Within GGA-PBEsol, monoclinic Nb1 Os3 Rh6 Ta2 (space group C2/m, #12) is found to have a longitudinal speed of sound in a polycrystal of 5.870 km/s, a transverse speed of sound in a polycrystal of 3.317 km/s and an elastic Debye temperature of 451.7 K.

cubic Mg1 Pt2 Y1 (space group Fm-3m, #225) was studied in PET-OMAD-S (machine-learned potential), where its longitudinal speed of sound in a polycrystal equals 3.534 km/s, its transverse speed of sound in a polycrystal equals 1.344 km/s and its elastic Debye temperature equals 172.4 K.

Ag3VTe4 (space group P-43m) was studied in PET-OMAD-S (machine-learned potential), where its longitudinal speed of sound in a polycrystal equals 1.850 km/s, its transverse speed of sound in a polycrystal equals 0.861 km/s and its elastic Debye temperature equals 90.94 K.

orthorhombic Mo1 Nb2 Ta1 W2 (space group Cmmm, #65) was studied in GGA-PBEsol, where its longitudinal speed of sound in a polycrystal equals 5.095 km/s, its transverse speed of sound in a polycrystal equals 2.488 km/s and its elastic Debye temperature equals 327.6 K.

monoclinic ordered Zn0.5Cd0.5Sb2 (space group Pc, #7) was studied in LDA, where its longitudinal speed of sound in a polycrystal equals 3.553 km/s, its transverse speed of sound in a polycrystal equals 1.897 km/s and its elastic Debye temperature equals 198.8 K.

Within PET-OMAD-S (machine-learned potential), cubic H6 Pd1 Rb2 (space group Fm-3m, #225) is found to have a longitudinal speed of sound in a polycrystal of 2.778 km/s, a transverse speed of sound in a polycrystal of 1.537 km/s and an elastic Debye temperature of 199.3 K.

Zr3Cu2AuGa3Sn3 (space group P-1) was studied in r²SCAN, where its longitudinal speed of sound in a polycrystal equals 4.464 km/s, its transverse speed of sound in a polycrystal equals 2.324 km/s and its elastic Debye temperature equals 293.6 K.

Within GGA-PBEsol, TaWGe2Si2 (space group C2/m) is found to have a longitudinal speed of sound in a polycrystal of 6.123 km/s, a transverse speed of sound in a polycrystal of 3.818 km/s and an elastic Debye temperature of 512.3 K.

Within GGA-PBEsol, cubic Ag1 Cu3 Sc4 (space group Im-3m, #229) is found to have a longitudinal speed of sound in a polycrystal of 5.103 km/s, a transverse speed of sound in a polycrystal of 2.634 km/s and an elastic Debye temperature of 339.1 K.

monoclinic Cd3 Ir2 Sr2 Zn1 (space group Pm, #6) was studied in GGA-PBEsol, where its longitudinal speed of sound in a polycrystal equals 3.220 km/s, its transverse speed of sound in a polycrystal equals 1.627 km/s and its elastic Debye temperature equals 188.6 K.

Within GGA-PBEsol, monoclinic Cd2 K1 Li2 O4 Rb1 (space group Cm, #8) is found to have a longitudinal speed of sound in a polycrystal of 4.662 km/s, a transverse speed of sound in a polycrystal of 2.548 km/s and an elastic Debye temperature of 344.4 K.

orthorhombic As1 Cu1 Te1 (space group Pmn21, #31) was studied in GGA-PBEsol, where its longitudinal speed of sound in a polycrystal equals 3.925 km/s, its transverse speed of sound in a polycrystal equals 1.795 km/s and its elastic Debye temperature equals 219.9 K.